Calculations on YNi₂As₂ [#129] with r²SCAN yield a band centre from the Fermi level (filled shells, As 4p) of -4.62 eV. Calculations on Sc₈CP₃Te₄ [#166] with r²SCAN yield a band centre from the Fermi level (filled shells, Te 5s) of -12.07 eV, an electrons per atom (filled shells, Te 5p) of 4.7 and a band centre from the Fermi level (filled shells, Te 5p) of -3.67 eV. Calculations on Y₂Fe₂Ga₂C [#12] with r²SCAN yield a band centre from the Fermi level (filled shells, Ga 4p) of -2.34 eV, an electrons per atom (filled shells, C 2p) of 3.4 and a band centre from the Fermi level (filled shells, C 2p) of -3.27 eV. With r²SCAN+rVV10, we obtain for CsPb₂HgBr₈ [#2] a band centre from the Fermi level (filled shells, Hg 5d) of -6.22 eV, an electrons per atom (filled shells, Br 4p) of 5.4 and a band centre from the Fermi level (filled shells, Br 4p) of -2.11 eV. Calculations on ZnGaCr₄Se₈ [#216] with r²SCAN yield a band centre from the Fermi level (filled shells, Cr 3d) of -2.99 eV, an electrons per atom (filled shells, Se 4p) of 4.7 and a band centre from the Fermi level (filled shells, Se 4p) of -3.91 eV. Calculations on Tl₂AgCuCl₆ [#139] with r²SCAN+U+rVV10 yield a band centre from the Fermi level (filled shells, Cu 3d) of -3.56 eV, an electrons per atom (filled shells, Cl 3p) of 5.5 and a band centre from the Fermi level (filled shells, Cl 3p) of -2.52 eV. Calculations on LaNiAs₂ [#63] with r²SCAN yield a band centre from the Fermi level (filled shells, As 4s) of -11.44 eV, an electrons per atom (filled shells, As 4p) of 3.5 and a band centre from the Fermi level (filled shells, As 4p) of -3.82 eV. With r²SCAN+rVV10, we obtain for Cu₂HgGeTe₂Se₂ [#42] a band centre from the Fermi level (filled shells, Se 4p) of -3.75 eV. With r²SCAN+rVV10, we obtain for Y₄Bi₂AsTe [#10] a band centre from the Fermi level (filled shells, Te 5p) of -4.48 eV. Calculations on HfTi3As4 [P3m1] with r²SCAN yield a band centre from the Fermi level (filled shells, As 4p) of -3.85 eV. Calculations on La₆BiAs₂Te₃ [#12] with r²SCAN+rVV10 yield a band centre from the Fermi level (filled shells, Te 5s) of -11.97 eV, an electrons per atom (filled shells, Te 5p) of 4.4 and a band centre from the Fermi level (filled shells, Te 5p) of -3.71 eV. Calculations on La₂Bi₂TeSe [#99] with r²SCAN+rVV10 yield a band centre from the Fermi level (filled shells, Bi 6p) of -2.30 eV, an electrons per atom (filled shells, Te 5s) of 1.6, a band centre from the Fermi level (filled shells, Te 5s) of -10.80 eV, an electrons per atom (filled shells, Te 5p) of 4.4, a band centre from the Fermi level (filled shells, Te 5p) of -2.48 eV and an electrons per atom (filled shells, Se 4p) of 4.6. Calculations on La4SI5 [C2/m] with r²SCAN+rVV10 yield a band centre from the Fermi level (filled shells, I 5p) of -4.67 eV. With r²SCAN, we obtain for LaFeAs₂ [#51] a band centre from the Fermi level (filled shells, As 4s) of -11.14 eV, an electrons per atom (filled shells, As 4p) of 3.6 and a band centre from the Fermi level (filled shells, As 4p) of -3.34 eV. With r²SCAN, we obtain for Hf₄GaC₂As [#187] a band centre from the Fermi level (filled shells, C 2p) of -3.49 eV, an electrons per atom (filled shells, As 4s) of 1.5, a band centre from the Fermi level (filled shells, As 4s) of -11.25 eV, an electrons per atom (filled shells, As 4p) of 3.7 and a band centre from the Fermi level (filled shells, As 4p) of -3.21 eV. Calculations on La₄GeAsS₂ [#10] with r²SCAN+rVV10 yield a band centre from the Fermi level (filled shells, Ge 4p) of -1.24 eV, an electrons per atom (filled shells, As 4s) of 1.5, a band centre from the Fermi level (filled shells, As 4s) of -10.34 eV, an electrons per atom (filled shells, As 4p) of 3.7, a band centre from the Fermi level (filled shells, As 4p) of -2.38 eV and an electrons per atom (filled shells, S 3p) of 4.6. Calculations on ScCoBC [#129] with r²SCAN yield a band centre from the Fermi level (filled shells, C 2p) of -2.95 eV. With r²SCAN+rVV10, we obtain for Cs₂Pd₂UTe₄ [#12] a band centre from the Fermi level (filled shells, U 5f) of -0.84 eV, an electrons per atom (filled shells, Te 5s) of 1.7, a band centre from the Fermi level (filled shells, Te 5s) of -11.23 eV, an electrons per atom (filled shells, Te 5p) of 4.5 and a band centre from the Fermi level (filled shells, Te 5p) of -2.75 eV. Calculations on CsAg₂MoCl₈ [#2] with r²SCAN+U+rVV10 yield a band centre from the Fermi level (filled shells, Cl 3p) of -2.64 eV. With r²SCAN, we obtain for LaZnAs₂ [#129] a band centre from the Fermi level (filled shells, As 4s) of -11.56 eV, an electrons per atom (filled shells, As 4p) of 3.8 and a band centre from the Fermi level (filled shells, As 4p) of -3.71 eV. With r²SCAN, we obtain for Rb2TaPd3S6 [Fmmm] a band centre from the Fermi level (filled shells, S 3p) of -4.49 eV. Calculations on Y₅Te₅Se₂ [#12] with r²SCAN+rVV10 yield a band centre from the Fermi level (filled shells, Se 4p) of -4.09 eV. With r²SCAN, we obtain for Cu₂GaTeS₂ [#9] a band centre from the Fermi level (filled shells, Te 5s) of -11.28 eV, an electrons per atom (filled shells, Te 5p) of 4.4, a band centre from the Fermi level (filled shells, Te 5p) of -2.82 eV, an electrons per atom (filled shells, S 3p) of 4.8 and a band centre from the Fermi level (filled shells, S 3p) of -3.75 eV. With r²SCAN, we obtain for EuPd2P2 [I4/mmm] a band centre from the Fermi level (filled shells, P 3p) of -4.59 eV.